{"compound": "gas-phase dissociative electron attachment e⁻ + PCl2(OEt) → PCl2 + OEt⁻", "method": "r2SCAN-D4//ωB97X-D3(BJ)", "remark": "not checked against measurements", "E_th (thermochemical, 0 K) [eV]": 1.95}
{"compound": "electron-impact fragmentation of SiF2Br2 gas into the cation SiFBr2⁺ and the atomic anion F⁻", "method": "r2SCAN-D4//ωB97X-D3(BJ)", "remark": "not checked against measurements", "E_th (thermochemical, 0 K) [eV]": 11.19}
{"compound": "gas-phase dissociative ionization e⁻ + PH2Me → PHMe⁺ + H + 2 e⁻", "method": "CCSD(T)//ωB97X-D3(BJ)", "remark": "not checked against measurements", "E_th (thermochemical, 0 K) [eV]": 12.12}
{"compound": "gas-phase dissociative ionization e⁻ + ZrCl2(NMe2) → ZrCl2 + NMe2⁺ + 2 e⁻", "method": "B2GP-PLYP-D3(BJ)//ωB97X-D3(BJ)", "remark": "not checked against measurements; a ground state's spin is unsure; the ion is taken intact, though it has a lower isomer", "E_th (thermochemical, 0 K) [eV]": 13.04}
{"compound": "gas-phase dissociative ionization e⁻ + MoCl3(OtBu) → MoCl2(OtBu)⁺ + Cl + 2 e⁻", "method": "r2SCAN-D4//ωB97X-D3(BJ)", "remark": "not checked against measurements", "E_th (thermochemical, 0 K) [eV]": 11.08}
{"compound": "process e⁻ + MoO(OH)2 → MoO(OH) + OH⁻ (dissociative attachment, gas phase)", "method": "r2SCAN-D4//ωB97X-D3(BJ)", "remark": "not checked against measurements; a ground state's spin is unsure", "E_th (thermochemical, 0 K) [eV]": 2.73}
{"compound": "the gas-phase dissociative electron attachment e⁻ + PtCl4 → PtCl3 + Cl⁻", "method": "r2SCAN-D4//ωB97X-D3(BJ)", "remark": "not checked against measurements", "E_th (thermochemical, 0 K) [eV]": -1.32}
{"compound": "the gas-phase dissociative ionization e⁻ + Si(O)H → SiH⁺ + O + 2 e⁻", "method": "B2GP-PLYP-D3(BJ)//ωB97X-D3(BJ)", "remark": "not checked against measurements", "E_th (thermochemical, 0 K) [eV]": 13.88}